Computed values

Ga4As3Bi (Pmm2, no. 25), at a pressure of 2 GPa | DFT-PBEsol | V/N 23.9 Å3/atom
Ta2Pb3O8 (C2, no. 5) | DFT-PBEsol | hole effective mass (harmonic mean over directions) 1.259 m_0